Simulation summary

We ran r²SCAN on the B_i defect in Pt2Al intermetallic (Pmma, orthorhombic) and found that its binding energy Eb of one inserted B atom is -0.60 eV, its effective volume of one added boron atom is 11.9 Å3 and its total magnetic moment of the cell with one extra B atom relative to the pristine cell is 0.00 μ_B.
We ran r²SCAN on a (112)-oriented TiNiSi-type YPdAl surface and found that its surface energy σ is 1.39 J/m^2.